Calculated properties

BaGeY (I4/mmm) by r2SCAN => magnetic moment 0.00 μB per atom
Ge₂Ir₂OsTi₂ (I4̄2d), (103)-oriented surface by r2SCAN (remark: may be polar) => surface energy 2.21 J/m²
AgAuGaInO₄ (Pmma) by HSE06 => magnetic moment 0.00 μB per atom
Ru₂TaZr (Fm3̄m) by r²SCAN+rVV10 => formation energy -0.51 eV per atom
AsBiLiNaSr₄Te₂ (Pmmn) by r²SCAN+rVV10 => magnetic moment 0.00 μB per atom
AlLaN₂ (Pmmn) by r²SCAN+rVV10 => density 6.14 g/cm³, cohesive energy 5.96 eV/atom
F₁₂HgSb₂ (R3̄) by HSE06 => calculated least direct gap 5.29 eV, calculated band gap with spin-orbit coupling 5.08 eV
Al₁₅NbO₄₀Ti₈ (Pm), treated as non-magnetic by HSE06 => calculated band gap 1.38 eV
Sr8O7(O2) (C2/c) by HSE06 => calculated band gap 4.89 eV
O₂₄P₆Ti₃W (R3) by r²SCAN+U+rVV10 => shear modulus 40 GPa, Young's modulus 95 GPa
ZnAl6SiP8 (P3m1), (10-10) surface by r2SCAN (remark: may be polar) => surface energy 0.95 J/m²
H₂ISc (P2₁/c) by an optimally tuned hybrid (PBE-based, with a spin-orbit correction) => calculated excess of the least direct gap over the band gap, by the optimally tuned hybrid 0.20 eV
ZrSnSeS2 (Pnma) by HSE06 => calculated band gap 1.41 eV
Se₄SiY₅ (I4/m), (001)-oriented surface by r2SCAN (remark: on (001), nearest to Si and Y) => barrier to splitting adsorbed H2 in r2SCAN 0.63 eV, barrier to splitting gaseous H2 in r2SCAN 0.42 eV, energy of H2's fragments side by side in r2SCAN 0.19 eV, transition-state energy for splitting H2 in r2SCAN 0.42 eV
MoN₂Ti (Pnma) by r2SCAN => shear modulus 216 GPa, Young's modulus 532 GPa
Ag₂GeO₆Te (R3) by r²SCAN+rVV10 => bulk modulus 124 GPa